DFT results

When Ta2S5 (C2/c) is calculated with SevenNet-l3i5+D3(BJ) (machine-learned potential), the G<sub>Hill</sub> is 29.88 GPa, the aggregate Young's modulus Y (VRH) is 77.38 GPa, the ν<sub>H</sub> is 0.295, the longitudinal wave velocity of the polycrystalline aggregate is 4.098 km s⁻¹, the aggregate shear-wave velocity V<sub>S</sub> is 2.210 km s⁻¹ and the Debye temperature (elastic) is 269.4 K. We ran HSE on GeSn9 (R3m) (+3% biaxial strain in the (0001) plane) and found that its calculated bandgap is 0.00 eV. We ran MACE-MPA-0 (machine-learned potential) on Zn<sub>4</sub>Au<sub>4</sub>Y<sub>2</sub>CaSr (C2/m, no. 12) (-1.2% biaxial strain in the (001) plane) (remark: without LO-TO splitting) and found that its ω<sub>max</sub>(Γ) is 165 cm⁻¹. We ran GGA-PBEsol on monoclinic NiPtPd<sub>8</sub>Bi<sub>2</sub> (No. 12) (at 4.5 GPa) and found that its mean density of states in a window of roughly ±0.4 eV centred on E<sub>F</sub> is 0.853 states/eV per atom. We ran HSE on fluorite ceric oxide and found that its heat of formation is -3.69 eV atom⁻¹. Measurements on it find a formation enthalpy of -1088.7 kJ/mol (298 K). We ran HSE on Ga3NPSb (P3m1) (at 2 GPa) (remark: without LO-TO splitting) and found that its ω<sub>max</sub>(Γ) is 597 cm⁻¹. When rhombohedral Mg<sub>2</sub>Hg<sub>2</sub>S<sub>3</sub>Se (No. 160) (-1% isotropic strain within the (11-20) plane) is calculated with HSE, the volume per atom is 24.9 A^3/atom. We ran Hartree-Fock on spinel trigermanium tetranitride (uniaxial ε_[001] = +2%, ε<sub>⊥</sub> = 0) and found that its lowest Γ-point phonon frequency excluding acoustic modes (imaginary reported as negative) is 157.4 cm⁻¹. We ran HSE on orthorhombic ZrPb<sub>3</sub>O<sub>8</sub> (No. 21) (remark: doubtful: the cell and its end members may not have kept one structure) and found that its mixing enthalpy with respect to I41/amd PbO<sub>2</sub> and I41/amd ZrO<sub>2</sub> is 16.68 meV atom⁻¹. We ran GGA-PBEsol on rhombohedral CdHgTe<sub>2</sub> (No. 160) and found that its lowest Γ-point phonon frequency excluding acoustic modes (imaginary reported as negative) is 19.16 cm⁻¹. When CuNiO2 (C2/m) (+0.5% biaxial strain in the (001) plane) is calculated with r²SCAN (remark: doubtful), the longest Cu bond length in the first coordination shell is 1.967 angstrom and the out-of-plane strain ε<sub>⊥</sub> for the (001) orientation is -0.432 %. When monoclinic Cd<sub>6</sub>TeS<sub>4</sub>Se (No. 8) is calculated with r²SCAN, the volume per atom is 27.4 A^3/atom.